formula; symmetry; case; functional; remark; result
tetragonal PTeU; No. 139; (100) face, thickness t = 4.0 Å; HISS; -; magnetization M 0.87 μB per atom
monoclinic Au2Cu8Si; No. 12; -; SevenNet-l3i5 (machine-learned potential); -; "Hill shear modulus 24.53 GPa; Young's modulus (Voigt–Reuss–Hill average) 69.55 GPa; Hill-averaged Poisson ratio 0.418; polycrystalline longitudinal sound velocity 4.021 km s⁻¹; polycrystalline shear wave velocity 1.511 km s⁻¹; elastic Debye temperature θ_D 216.7 K"
hexagonal C2InSSc4; No. 187; (11-20) face, thickness t = 6.7 Å; PBEsol; -; electron work function 3.07 eV
Ti3IrO; Cmcm; (110) surface, 5.7 Å film; r²SCAN; doubtful: the cells may differ in a second way, such as a distortion that only some of them made, so their differences needn't come from the stated change; surface formation energy 1.97 J/m^2
GaScY; -; (100) thin film, ca. 8 Å thick, in the ordered crystal's own setting, outermost Ga sites occupied by In; PBEsol; -; electron work function 4.08 eV
monoclinic Al6Ti; No. 12; (100) face, thickness t = 9.5 Å; PBEsol; -; electron work function 3.98 eV
trigonal Ag5Co4Cu3; No. 156; -; EAM (force field); -; bulk elastic modulus 125 GPa
Ag4TiTe4; I-42m; -; PBEsol; -; "median optical transition energy E_med 2.706 eV; hole effective mass m_h* harmonically averaged over directions 0.699 m0"
tetragonal Cu4Rh3; No. 139; (110) face, thickness t = 5.7 Å; r²SCAN; -; electron work function 4.86 eV
cubic Fr2H6Pd; No. 225; neutral vacancy on the H sublattice, simulation box of 36 atoms; PBEsol; -; computed highest occupied to lowest unoccupied eigenvalue gap 0.693 eV
Zr3Mn2Au; P4/mmm; (110) surface, 8.9 Å film; HSE06; doubtful; electron work function 3.85 eV
tetragonal AuCl6Cs2Cu; No. 139; (100) face, thickness t = 10.7 Å; HSE06; -; surface formation energy 0.09 J/m^2
Mg3Pd12Al; P4/mmm; neutral Mg vacancy (site 1 of 2), 32-atom cell; mBEEF; -; density of electronic states g(E) within roughly 0.4 eV on either side of the Fermi level 0.821 states/eV per atom
Hf6PtP2; P-62m; (10-10) surface, 6.3 Å film; PBEsol; -; density of electronic states g(E) within roughly 0.2 eV on either side of the Fermi level 1.109 states/eV per atom
tetragonal La2Si2TiZr; No. 115; -; WC; -; density of electronic states g(E) within roughly 0.4 eV on either side of the Fermi level 1.239 states/eV per atom
monoclinic AlCa2GaIn2Mg10; No. 5; -; AM05; doubtful: it includes the strain energy of another functional's geometry; ΔE_mix vs. C2/c CaMg5InGa and C2/c CaMg5AlIn -1.510 meV atom⁻¹
Al2C3Ti5 MAX phase; -; Sb substitutional on Ti (site 3 of 3), substitution level 1/20; LDA; -; density of electronic states g(E) within roughly 0.4 eV on either side of the Fermi level 0.384 states/eV per atom
In5Ti2; -; (100) thin film, ~10 Å thick, outermost In replaced by Zn; PBEsol; -; magnetization M 0.19 μB per atom
rhombohedral Al4As4B3P3; No. 160; neutral vacancy on the P sublattice (site 1 of 3), simulation box of 56 atoms; r2SCAN+D4; -; maximum spin magnetic moment on a single atom 0.094 μB
Mg2Cd2STe3; Pm; As substituting for S, 1 in 4; optB88-vdW; doubtful: it includes the strain energy of another functional's geometry; substitutional energy 2.44 eV
tetragonal InNSr; No. 129; (100) face, thickness t = 9.6 Å; r2SCAN+D3(BJ)-ATM; -; computed band gap 0.00 eV
rhombohedral AuCo2Sn4; No. 166; Cu substitutional on Co, substitution level 1/8; r²SCAN; -; density of electronic states g(E) within roughly 0.4 eV on either side of the Fermi level 0.488 states/eV per atom
tetragonal GeNi5Si; No. 123; In substitutional on Ge, substitution level 1/4; HISS; -; density of electronic states g(E) within roughly 0.4 eV on either side of the Fermi level 0.205 states/eV per atom
rhombohedral CMn2Zn; No. 160; (11-20) face, thickness t = 4.2 Å; PBEsol; -; "density of electronic states g(E) within roughly 0.2 eV on either side of the Fermi level 0.668 states/eV per atom; spin polarisation near the Fermi level -12.61 %; maximum spin magnetic moment on a single atom 2.466 μB"
trigonal PtRh2; No. 164; -; HSE06; -; density of electronic states g(E) within roughly 0.4 eV on either side of the Fermi level 1.066 states/eV per atom
monoclinic IrMg2Zn2; No. 15; (001) face, thickness t = 13.2 Å; PBEsol; -; electron work function 3.76 eV
orthorhombic Nb3TaW5; No. 44; -; r2SCAN-L; doubtful: it includes the strain energy of another functional's geometry; ΔE_mix vs. I4/mmm Nb4W5 and I4/mmm Ta4W5 -0.066 meV atom⁻¹
trigonal Co3Si2; No. 164; -; r²SCAN; doubtful: it includes the strain energy of another functional's geometry; formation energy per atom -0.31 eV/atom
monoclinic As2B5InN4; No. 8; neutral vacancy on the B sublattice (site 3 of 5), 36 atoms per supercell, pure elements as reference; r²SCAN; -; defect formation enthalpy ΔH_f -0.58 eV
tetragonal MoNi2Ru2; No. 107; Pb substitutional on Mo, substitution level 1/5; HSE06; -; substitutional energy 1.42 eV
orthorhombic Ca2GaNi3Si4; No. 21; Co substitutional on Ni (4-fold site), substitution level 1/9; HSE06; -; density of electronic states g(E) within roughly 0.4 eV on either side of the Fermi level 0.319 states/eV per atom
triclinic Pb2Se2SnTe2Zn; No. 2; -; r²SCAN; -; "ρ_calc 7.284 g cm⁻³; mean nearest-neighbour (NN) spacing 2.961 angstrom; unit-cell edge length a 8.616 angstrom; cell length b 8.643 angstrom; c-axis lattice parameter 8.704 angstrom; average distance between Sn and its 6 nearest neighbours 3.036 angstrom"